{"compound": "gas-phase formation of CH3Si(CH3)2SiH3 and SiH3CH3 from Si(CH3)4 and Si2H6 by silylation", "method": "transition-state theory with Eckart tunneling on PBE0-D3(BJ)//ωB97X-D3(BJ)", "remark": "not checked against measurements", "log10 of the rate constant in cm³ molecule⁻¹ s⁻¹ (100 °C, high-pressure limit)": -61.3, "log10 of the rate constant in cm³ molecule⁻¹ s⁻¹ (200 °C, high-pressure limit)": -51.4, "log10 of the rate constant in cm³ molecule⁻¹ s⁻¹ (300 °C, high-pressure limit)": -45.0, "log10 of the rate constant in cm³ molecule⁻¹ s⁻¹ (400 °C, high-pressure limit)": -40.4}
{"compound": "amorphous InGaZnO_x (In/Ga/Zn molar ratio 4/1/1)", "system": "In atom (bonded to 6 O at 2.05 to 2.26 Å), defect-free, quenched sample 3", "method": "r²SCAN with semicore states", "remark": "such values missed their lab check, which had only other elements; a learned potential made the glass", "quadrupole coupling C_Q of ¹¹⁵In [MHz]": -135}
{"compound": "gas-phase dissociative ionization e⁻ + BH(OiPr) → B(OiPr) + H⁺ + 2 e⁻", "method": "CCSD(T)//ωB97X-D3(BJ)", "remark": "not checked against measurements", "thermochemical threshold energy at 0 K [eV]": 15.89}
{"compound": "InGaZnO4 (amorphous, quench rate = 270 K/ps)", "system": "In atom (bonded to 5 O; to 6 O without the defect; 2.66 Å from the defect) at an O vacancy holding one H (charge -1; as H on metal; the missing O was bonded to 2 In, 1 Ga and 1 Zn; nearest metals In at 1.9 Å, Ga at 1.9 Å, Zn at 2.0 Å, In at 2.7 Å and Ga at 3.6 Å)", "method": "DFT-r2SCAN", "remark": "such values missed their lab check, which had only other elements; a learned potential made the glass; it may ionize in a larger cell; metals trap two of the electrons, and in HSE06 such forms are almost never as stable as charge +1", "quadrupole coupling C_Q of ¹¹⁵In [MHz]": -143, "field-gradient asymmetry η": 0.71}